DFT results

| formula | symmetry | system | method | lowest zone-centre optic mode frequency (negative when imaginary) [cm-1] |
|---|---|---|---|---|
| rock-salt ZrN | Fm-3m | -2.4% biaxial strain in the (111) plane, other dimensions held | r²SCAN | 530.1 |